HgGeTeO6 [P312, #149] by SevenNet-l3i5 (machine-learned potential) → formation energy -1.05 eV per atom